First-principles data

EuCu2SiS4 (#121) by r²SCAN => E_form -1.0 eV per atom
KTmSe2 (potassium thulium selenide) (#166) by r2SCAN+rVV10 => E_form -2.0 eV per atom
K3TlBr6 (P21/c) by r2SCAN+rVV10 => normalized first moment of the occupied Br 4p projected density of states about the VBM -0.79 eV
BaAg2Pa2O7 (barium silver protactinium oxide) (#71) by r²SCAN => hole effective mass along [001] 1.7 m_0, hole effective mass along the b axis 3.1 m_0, mh* along a 6.1 m_0